Compound  Symmetry  Case  Functional  Remark  Result
trigonal Cd6STe5  P3m1  bismuth atom occupying a tellurium lattice site (Bi_Te) (site 1 of 5), 1 in 15  PBEsol  doubtful: the moment doesn't fit the electron count, so bands are partly filled on this k-mesh  theoretical ε(lowest unoccupied) − ε(highest occupied) 0.000 eV
monoclinic In2Se7TeZn5  Cm  -  PET-OMAD-S+D3(BJ) (machine-learned potential)  -  bulk modulus 52 GPa
KNa2YCl6  R3  Te substituting for Cl (site 1 of 2), 1 in 18  MACE-MPA-0 (machine-learned potential)  -  substitutional energy 2.82 eV
trigonal HfO8Si2Ti  P3  neutral oxygen vacancy (V_O) (site 3 of 4), 36-atom cell, from the pure elements  r2SCAN  -  E_f 6.13 eV